First-principles data

Ga2Al2PNSb2 (space group P2)
functional: PBEsol
remark: doubtful: the cell and its end members may not have kept one structure
energy of mixing from GaAlPSb and GaAlNSb in the P2221 structure: 37.71 meV/atom